[PET-OMAD-S (machine-learned potential)] monoclinic N3Ti2V in P2_1/m: volume = 9.0 Å³ per atom
[TM] Rb2LiAlH6 in Fm-3m, (110) surface, 11.3 Å film: electron affinity = 2.00 eV
[MS-B86bl] rhombohedral MnNa2O6Te in R3, selenium-on-oxygen substitution (Se_{O}) (3-fold site), 1 in 24: net spin moment of the cell = 12 μB, largest spin moment on one atom = 2.779 μB
[PBEsol] orthorhombic Al3Y3Zn2 in Cmcm, neutral aluminum-on-zinc antisite defect (Al_{Zn}), 48-atom cell, from the pure elements: formation energy = -0.06 eV
[r²SCAN] BaMg9Al3 in P-1, neutral Al vacancy (next to 10 Mg), 26-atom cell, from the pure elements (remark: doubtful): formation energy = 0.88 eV
[PBEsol] monoclinic BaCuIr in C2/m: formation energy = -0.02 eV per atom
[r2SCAN+SOC] tetragonal AgCu2SbTe4 in I-42m, neutral antimony vacancy (V_{Sb}), 40-atom cell: density of states within about 0.4 eV of the Fermi level = 0.450 states/eV per atom
[r²SCAN] (110)-oriented tetragonal AgCa5 surface in P4/mmm, 5.3 Å film: surface energy = 0.52 J/m²
[PBEsol+DMFT] Ni4O5Zn, (001)-cut slab, about 7 Å thick ({110} on the underlying cubic axes) (remark: not the ground state): largest lasting moment of a d shell in the paramagnet = 1.909 μB, largest instantaneous moment of a d shell = 1.934 μB
[r2SCAN+rVV10] tetragonal CoCu4Ni3 in P4mm, neutral cobalt vacancy (V_{Co}), 32-atom cell: density of states within about 0.4 eV of the Fermi level = 0.733 states/eV per atom, spin polarisation near the Fermi level = -57.94 %, net spin moment of the cell = 13.01 μB, largest spin moment on one atom = 2.091 μB
[vdW-DF-C09] cubic CuGaHf2 in Fm-3m: density of states within about 0.4 eV of the Fermi level = 0.515 states/eV per atom
[r²SCAN] trigonal Hf3N6TaZr2 in P3m1, phosphorus-on-nitrogen substitution (P_{N}) (site 1 of 6), 4.17% P: density of states within about 0.4 eV of the Fermi level = 0.279 states/eV per atom